| compound | case | functional | Mo-O distance to the leaving ligand in the reactant [Å] | total Wiberg-Mayer bond order to the leaving ligand | relaxed force constant of the bond that breaks [N/m] | Bader charge on the leaving ligand in the reactant [e] | electronic dissociation energy to unrelaxed fragments [kJ/mol] |
|---|---|---|---|---|---|---|---|
| gas-phase reaction MoO2(acac)2 → MoO(acac)2 + O | acac: acetylacetonato | PBE0-D3(BJ) | 1.675 | 1.86 | 818 | -0.80 | 656 |